crystal & symmetry & system & functional & remark & result \\
\hline
Cu(111) (clean surface) & - & tetrakis(dimethylamido)hafnium adsorbed on a full inhibitor layer of diethyl sulfide (bound by Et2S → C4H9S* + ½ H2; 2.7 per nm²), surface cell area 1.48 nm², p = 10 Pa & transition-state theory on optB88-vdW//r²SCAN+rVV10 & not checked against measurements; with estimated vibrations & log10 θeq of the intact molecule at 250 °C, neglecting reactions -7.1 \\
the reaction HI* + O* → OH* + I* on Ni/Si-terminated NiSi(010) (axes b < a < c) & - & - & harmonic transition-state theory on rev-vdW-DF2 & this method missed its lab check on barriers; a lower minimum lies just before the saddle & common logarithm of the rate constant of the forward reaction in s⁻¹ per site, at 200 °C and unit coverages 11.6; common logarithm of the rate constant of the forward reaction in s⁻¹ per site, at 300 °C and unit coverages 11.7; common logarithm of the rate constant of the forward reaction in s⁻¹ per site, at 400 °C and unit coverages 11.8 \\
a-In₂O₃ & - & In atom (bonded to 6 O; 2.81 Å from the defect) at an O vacancy (charge +2; the missing O was bonded to 4 In; nearest metals In at 1.9 Å, In at 2.3 Å, In at 2.6 Å, In at 2.8 Å and In at 3.0 Å) & HSE06 on r²SCAN geometries & such values missed their lab check, which had only other elements; a learned potential made the glass & C_Q(¹¹⁵In) -204 MHz \\
electron-impact dissociative attachment of SnBrI gas forming SnI and Br⁻ & - & - & B2GP-PLYP-D3(BJ)//ωB97X-D3(BJ) & not checked against measurements & thermodynamic threshold (T = 0 K) 0.07 eV \\
amorphous In-Ga-Zn-O (In:Ga:Zn = 2:1:3) & - & O atom (neighbours Zn at 1.87 Å (which has 3 O), In at 2.17 Å (6 O), In at 2.20 Å (5 O), In at 2.25 Å (5 O); 2.56 Å from the defect) at an O vacancy (charge +2; the missing O was bonded to 2 In, 1 Ga and 1 Zn; nearest metals In at 2.4 Å, In at 2.5 Å, Zn at 2.6 Å, Ga at 2.8 Å and Zn at 2.9 Å) & r²SCAN & such values missed their lab check; a learned potential made the glass; the sign means little, as η is near 1 & ¹⁷O NMR quadrupolar coupling parameter C_Q 1.91 MHz; electric field gradient asymmetry parameter 0.99 \\
reaction Me-amd* + HI* → HMe-amd* + I* on Rh(111) & - & HMe-amd: N,N'-dimethylacetamidine, Me-amd: N,N'-dimethylacetamidinate & optB88-vdW//rev-vdW-DF2 & the same calculation in rev-vdW-DF2 missed its lab check & activation energy relative to the separately adsorbed reactants 0.23 eV \\
HfCuGa & P63/mmc & r2SCAN structure & r²SCAN + Boltzmann transport with a constant mean free path & this method missed its lab check; the lattice has imaginary phonons at 295 K in one or more functionals & ordinary low-field Hall coefficient RH for B ∥ a at 295 K (negative for electrons) 0.978 ×10⁻¹⁰ m³/C; RH (ordinary, B → 0, B ∥ c, T = 295 K, negative if electron-like) 4.45 ×10⁻¹⁰ m³/C; 295 K ordinary Hall coeff. (low field, avg. over directions, − for electrons, + for holes) 2.13 ×10⁻¹⁰ m³/C \\
thermal ALD of CoSi on Co/Si-terminated CoSi(100) from Co(CH2CHCH2)(CO)3, then SiHCl3, then H2 & - & doses: 10 Pa for 2 s then 100 Pa for 10 s then 100 Pa for 10 s, with 5 s purges & a mean-field microkinetic model on rev-vdW-DF2 (worse than guessing on published processes) & this model missed its lab check; growth from the precursor alone may be false; the model has no sink for the precursor's carbon, so any that stays limits growth; some by-products' volatility is assumed; whether it grows is reversed if a metal atom can join or leave the film with one halogen; self-limited growth; the amount may depend on the film's assumed reach & net Co atom uptake per ALD cycle at 300 °C 9.6 atoms/nm²; net Si atom uptake per ALD cycle at 300 °C 9.6 atoms/nm² \\
amorphous Si3N4 with 4.3 F and 4.3 NH per nm² & - & etch step (*N)3SiF + H2O(g) → (*N)2SiF(OH) + *NH (H2O breaking the Si-N back bond), at the Si that starts bonded to F at 1.58, N at 1.73, N at 1.77 and N at 1.80 Å, whose 1.80 Å bond breaks, 1.16 nm² cell & r²SCAN+rVV10 & this method missed its lab check on barriers; a higher saddle may lie on the way; its edge-sharing tetrahedra may be unusually reactive; one patch of a glass that a learned potential made; one site of one small amorphous model; the surface is metastable, as it has a lower form & activation energy from the adsorbed state 0.87 eV; transition-state energy relative to the separated reactants 0.23 eV; activation energy of the reverse reaction 1.92 eV \\
hydroxylated (001) surface of monoclinic HfO₂ with 7.6 bridging OH groups per nm² & - & band of the bend of OH bonded to two Hf (the 2nd highest in wavenumber of 5 such; one mode per cell) at the reacting site after the step O-H* + HfCl4 → O-HfCl3* + HCl, simulation cell of 1.1 nm² & rev-vdW-DF2 & such values missed their lab check in r2SCAN+rVV10; the product may have lower forms & harmonic normal-mode frequency 1042 cm^-1 \\
Pbca HfO₂ with 6.25% Al cation-site substitution, 1.56% compensating O-site vacancies and 1.56% uncompensated O-site vacancies & - & σ = 0, single SQS configuration, Hf₃₀Al₂O₆₂ & LDA & not checked against measurements & min(apc, bpc, cpc) 4.938 Å; median of the three pseudocubic lattice parameters 4.968 Å; long-axis lattice parameter of the pseudocubic cell 5.143 Å \\
hydrogen interstitial (H_i) in amorphous InGaZnO₄ & - & site mean, EF set to the CBM, μ = ½E(H₂) & r²SCAN & a learned potential made the glass; not checked against measurements & defect formation energy E^f[X^q] for q = +1 -0.87 eV; formation energy in charge state -1 (hydride configurations only for charge -1) 1.23 eV \\
decomposition of adsorbed Al(CH₃)F₂ to adsorbed AlF₂ and adsorbed CH₃ on Al/Ir-terminated IrAl(110) & - & - & optB88-vdW//rev-vdW-DF2 & the same calculation in rev-vdW-DF2 missed its lab check; an earlier saddle may be higher; only an estimate, as no saddle converged & intrinsic activation energy of the surface step, from the adsorbed reactant 0.33 eV; ETS relative to the gas-phase reactant -1.81 eV \\
gas-phase reaction Ag(mmp) → Ag + mmp & - & mmp: 1-methoxy-2-methyl-2-propoxo & CCSD(T)//PBE0-D3(BJ) & not checked against measurements & bond dissociation energy at 298 K (as an enthalpy) 219.2 kJ/mol \\
diamond-cubic Ge & - & chromium interstitial defect & DD-RSH-CAM & a lower state may be missing; a further charge may be stable; this method missed its lab check & most positive stable charge 1 e; lowest stable charge state 0.00 e \\
HiPr-amd adsorbed on Al/Ni-terminated NiAl(110) & - & HiPr-amd: N,N'-diisopropylacetamidine & rev-vdW-DF2 & this method missed its lab check on binding energies & harmonic ΔG_ads at 200 °C, 10 Pa 0.08 eV; harmonic ΔG_ads at 300 °C, 10 Pa 0.37 eV; harmonic ΔG_ads at 400 °C, 10 Pa 0.67 eV \\
hydroxylated low-cristobalite SiO₂(101) with 4.9 non-geminal silanols per nm² & - & etch step (*NH)(*O)2SiF + H(g) → (*O)2SiHF + *NH• (H• breaking the Si-N back bond, from the Si side; NH in place of one of the site's O neighbours), cell area 1.63 nm² & r²SCAN+rVV10 & the saddle may be that of another motion & zero-point correction to the activation barrier from the adsorbed state 0.13 eV; zero-point correction to the apparent activation barrier, measured from the separated reactants 0.16 eV \\
the aqueous cleavage of the Si-O bond of Si(OH)2-O in the ring Si(OH)2O(SiH2O)2 (a cluster model of strained SiO2) by water (helped by H3PO4) & - & 3 further explicit waters, etchant at 1 mol/L, associative path & r²SCAN-D4/SMD//B3LYP-D4 & this method missed its lab check & Δ‡G at 25 °C (greatest increase from the reactants or any preceding local minimum) 67.7 kJ/mol; lg(k/s⁻¹) per bond from Eyring theory at 25 °C and c(etchant) = 1 mol/L 0.9 \\
a-AlOF & - & reaction Al* + 3 F* + 2 H(Me2amd)(g) → Al vacancy + AlF(Me2amd)2(g) + 2 HF(g) (Me2amd = N,N'-dimethylacetamidinate) at a top Al atom (originally bonded to 4 F and 2 O), for a reconstructed variant of the surface, lateral cell area 1.39 nm² & r²SCAN+rVV10 & this method missed its lab check on which materials etch; one site of one small amorphous model & overall reaction energy per atom removed 5.78 eV \\
an isolated pair of neutral Co and Pd atoms & - & lowest electronic state found, positive if the Pd end is positive & scalar-relativistic r²SCAN & - & dipole moment at a separation of 0.7 Å 0.42 D; dipole moment at a separation of 0.8 Å 0.44 D; dipole moment at a separation of 0.9 Å 0.56 D; dipole moment at a separation of 1 Å 0.75 D; dipole moment at a separation of 1.1 Å 0.66 D; dipole moment at a separation of 1.2 Å 0.23 D \\
CC(O)CHC(CF₃)O adsorbate on Ru(0001) & - & - & r²SCAN+rVV10//rev-vdW-DF2 & the same calculation in rev-vdW-DF2 missed its lab check & reaction energy of formation from gaseous CH₄, H₂O, HF and H₂ 7.52 eV \\
ordered Hf₀.₅Zr₀.₅O₂ & No. 7 & defect pair of gallium replacing hafnium and an oxygen vacancy, atomically ordered alloy, global-minimum geometry for each charge state q & r²SCAN & the supercell may bias an open shell's anisotropy; not checked against measurements & dΔE_f/dε for (001) in-plane biaxial strain (positive in tension), q = +2, εF = 0 at the VBM 94 meV/%; dE_f/dε (uniaxial stress ∥ [100], tensile ε > 0, q = +2, EF = E_VBM) 5 meV/% \\
the gas-phase reaction VEt4 → VHEt3 + C2H4 & - & - & PBE0-D3(BJ) & not checked against measurements & ΔrH(298 K) 148.1 kJ/mol; entropy of reaction at 298 K and 1 bar 162 J/(mol K) \\
the reaction MoO2Cl2* + SiH3* → MoO2Cl* + SiH3Cl* on Si-terminated tetragonal MoSi2(112) & - & - & harmonic transition-state theory on rev-vdW-DF2 & this method missed its lab check on barriers; only an estimate, as no saddle converged & common logarithm of the rate constant of the forward reaction in s⁻¹ per site, at 200 °C and unit coverages -21.1; common logarithm of the rate constant of the forward reaction in s⁻¹ per site, at 300 °C and unit coverages -15.1; common logarithm of the rate constant of the forward reaction in s⁻¹ per site, at 400 °C and unit coverages -10.8 \\
Hf₂Au & No. 139 & - & RPBE + Boltzmann transport with electron-phonon scattering & the same calculation in r2SCAN missed its lab check on Hall coefficients for a constant mean free path & ordinary low-field Hall coefficient RH for B ∥ a at 295 K (negative for electrons) 16.6 ×10⁻¹⁰ m³/C; RH (ordinary, B → 0, B ∥ c, T = 295 K, negative if electron-like) 3.11 ×10⁻¹⁰ m³/C; 295 K ordinary Hall coeff. (low field, avg. over directions, − for electrons, + for holes) 12.1 ×10⁻¹⁰ m³/C; μ_Hall (295 K, e-ph scattering only, from direction-averaged quantities) 53 cm²/(V s) \\
F_O defect in a-In-Zn-O (In/Zn = 2/1) & - & O site with initial bond lengths O–In 2.09, 2.22, 2.25 Å and O–Zn 2.47 Å, Fermi level at the CBM, chemical potentials from ½F₂ and ½O₂ & r²SCAN & a learned potential made the glass; not checked against measurements; one site in one model; includes a lasting rearrangement of the glass & defect formation energy E^f[X^q] for q = +1 -1.84 eV \\
the aqueous cleavage of the Ge-Ge bond of GeHF2-GeH3 (a cluster model of germanium) by HF2⁻ & - & 3 further explicit waters, etchant at 1 mol/L, associative path & PBE0-D3(BJ)/SMD//B3LYP-D4 & this method missed its lab check; no saddle was found, so a constrained structure stands in for it & Gibbs free energy difference ΔG at 25 °C of transition state 1 (Ge-F formation accompanied by H transfer) with respect to the sum of the isolated reactants 31.4 kJ/mol \\
amorphous HfO₂ film on amorphous InGaZnO₄ & - & model's 8 Ga atoms bonded to five O in the amorphous InGaZnO4 in a stack & PBEsol on HSE06 geometries & atoms' shifts narrowly missed their lab check; one small model of the interface & mean initial-state Ga 2p binding energy shift relative to the average in the amorphous InGaZnO₄ interior -0.17 eV; lowest value of the initial-state Ga 2p core-level shift (CLS) with the mean line inside the a-InGaZnO₄ layer taken as zero -0.57 eV; maximum initial-state Ga 2p XPS chemical shift, measured from the mean peak position inside the amorphous InGaZnO₄ 0.20 eV \\
dissociative electron ionisation of an isolated BH₃ molecule into BH₂⁺, atomic hydrogen and 2 outgoing electrons & - & - & PBE0-D3(BJ)//ωB97X-D3(BJ) & not checked against measurements & thermodynamic threshold (T = 0 K) 12.74 eV \\
gaseous Ru(OH)4⁻ & - & quartet, anion of: tetrahydroxoruthenium & ωB97X-D3(BJ) & - & distance from central Ru to ligand O 1.952 Å; smallest O–Ru–O bond angle 90 deg; widest O–Ru–O angle 180 deg \\
Ti₃Pd₅ & No. 123 & after r2SCAN structural relaxation & r²SCAN with spin–orbit coupling & the lattice has imaginary phonons at 295 K in one or more functionals & mean Fermi velocity vF 4.03 ×10⁵ m/s \\
a-Si:H supercell of composition H₁₂Si₁₀₈ (hydrogen atomic fraction 10%) & - & one H2O molecule, most stable site in a single supercell, center 2.81 Å from the nearest unperturbed host atom, shortest guest–host distance d(H–Si) = 2.52 Å & PBE0-D3(BJ) on r²SCAN+rVV10 geometries & not checked against measurements; a learned potential made the glass; for the intact gas, which may also react with the glass & E_sol (vs. free gas, < 0 if bound) -0.21 eV \\